Mo((CH3)3CN)2Cl2 adsorbed on Mo(110) was studied in rev-vdW-DF2 (remark: some starts fell apart, so it may be short-lived), where its max. Mo-Cl bond length (adsorbate) equals 2.78 Å. MoOCl$_{4}$ on the Si-terminated (110) surface of Mo$_{3}$Si was studied in rev-vdW-DF2, where its max. Mo-Cl bond length (adsorbate) equals 2.64 Å and its internal Mo-O bond length of the adsorbate equals 2.11 Å.